DFT results

compound, case, functional, remark, shortest Cr-N distance from the solute [angstrom], shortest Cr-Mo distance from the solute [angstrom], shortest Cr-Si distance from the solute [angstrom], Bader charge of the Cr solute [e], μ_Hirshfeld(Cr solute) [μB], site volume of the Cr solute from Voronoi tessellation [Å3]
Cr at the Mo(110)/β-Si₃N₄(0001) coincidence interface, "most stable site, one solute atom per 1.05 nm², matched at 15:2 surface cells, rotated by 19.5°, Si3N4 strained by 3.6% and 1.5%", DFT-r2SCAN, "an idealized interface, with no sites tried inside the Si3N4", 2.12, 2.63, 2.68, 0.58, 2.61, 14.4